DFT results

A sheet of Ga2SeS was studied in LDA, where its effective mass of electrons equals 0.45 m_e.

Al<sub>4</sub>Ni<sub>3</sub>Pt (Pm, no. 6) was studied in r²SCAN+rVV10, where its E<sub>form</sub> equals -0.68 eV/atom.